compound & symmetry & functional & theoretical band gap [eV] \\
\hline
Ta2O3(TeO3)2 & P21/c & HSE06 & 4.66 \\